First-principles data

DFT-LDA run on TiScBa2O6 (space group Fm-3m) finished: electronic density of states near the Fermi level (within about 0.4 eV) = 0.675 states/eV per atom, largest local magnetic moment (spin contribution) = 0.000 Bohr magnetons
HSE run on BaZrGeO5 (space group C2/c), neutral H interstitial, 32-atom cell, from the pure elements (remark: doubtful: it includes the strain energy of another functional's geometry) finished: formation energy = 2.26 eV
r²SCAN run on Al4CuAg2Ir (space group P3m1) finished: electronic density of states near the Fermi level (within about 0.4 eV) = 0.235 states/eV per atom
DFT-LDA run on TiCaF6 (space group Fm-3m), (001) surface, 12.3 Å thick layer finished: ionization potential = 9.20 eV
r²SCAN run on Pt2ZnAu (space group C2/c) finished: atomic volume = 15.4 Å³ per atom
r²SCAN+rVV10 run on Ti2Co3Ga (space group P-3m1), (10-10) surface, 10.6 Å film (remark: doubtful) finished: electronic density of states near the Fermi level (within about 0.2 eV) = 0.437 states/eV per atom, spin polarization near EF = 48.22 %, largest local magnetic moment (spin contribution) = 1.546 Bohr magnetons
rev-vdW-DF2 run on SbSeO (space group C2) finished: effective mass of electrons = 0.41 m_e
rMS-RPBEl run on Ti2CoNi3Al10 (space group Amm2) (remark: doubtful: it includes the strain energy of another functional's geometry) finished: mixing energy relative to TiNi2Al5 and TiCo2Al5 in the I4/mmm structure = 1.611 meV per atom
GGA-PBEsol run on Zn2WTi3 (space group P4/mmm), point defect Hg_Zn, 1 out of 8 finished: electronic density of states near the Fermi level (within about 0.4 eV) = 0.866 states/eV per atom
HSE run on SnHfMg4O8 (space group F-43m), neutral point defect V_O (next to 3 Mg and 1 Sn), cell size N_atoms = 28 finished: calculated largest Eg near the Fermi energy = 2.907 eV, calculated gap between the highest occupied and lowest unoccupied levels = 2.907 eV
r²SCAN run on SnIrHf (space group F-43m), (110) surface, 11.1 Å thick layer finished: calculated E_gap = 0.00 eV
BEEF-vdW run on CaMnRuSi2 (space group I-4m2), (100) surface, 7.9 Å film finished: net magnetization = 0.61 Bohr magnetons per atom
GGA-PBEsol run on Al4PbBaO8 (space group Pm) finished: harmonic average of the effective mass of holes over crystal directions = 1.626 m_e, modulus of rigidity (Hill average) = 38.87 GPa, Hill Young's modulus EH = 99.78 GPa, maximum zone-centre phonon frequency ω_max of the modelled cell = 874.0 cm^-1, mixing energy relative to BaAl2O4 and PbAl2O4 in the Ama2 structure = 1.692 meV per atom, Hill-averaged Poisson ratio = 0.284
PET-OMat-S (machine-learned potential) run on Fe5Mn (space group P6/mmm) finished: compression modulus = 90 GPa
HSE run on KGeCl3 (space group P21/m), Sb substituting for Ge, 1 in 6 finished: calculated largest Eg near the Fermi energy = 1.680 eV, calculated gap between the highest occupied and lowest unoccupied levels = 1.511 eV, net μ_spin per cell = 1 Bohr magnetons, largest local magnetic moment (spin contribution) = 0.265 Bohr magnetons
r²SCANh run on MnCu2SiSe4 (space group I-42m), point defect Sb_Si, 1 out of 4 (remark: doubtful: the moment doesn't fit the electron count, so bands are partly filled on this k-mesh) finished: calculated largest Eg near the Fermi energy = 0.388 eV, calculated gap between the highest occupied and lowest unoccupied levels = 0.000 eV, net μ_spin per cell = 19.5 Bohr magnetons, largest local magnetic moment (spin contribution) = 4.444 Bohr magnetons